First-principles data

We ran PBEsol+DMFT on V6GaSb (Pm-3) (on the lattice of V6SnSb) and found that its calculated E_gap is 0.0 eV.
We ran r²SCAN on YCaS2 (R-3m) and found that its volume is 22 Å^3/atom.
We ran r²SCAN+SOC on CsVTe3 (C2221) (remark: doubtful: it includes the strain energy of another functional's geometry) and found that its formation energy per atom is -0.7 eV atom⁻¹.
We ran HSE06 on CsRb2Cl3 (P-3m1) (remark: without LO-TO splitting) and found that its highest Γ-point phonon frequency is 148 1/cm.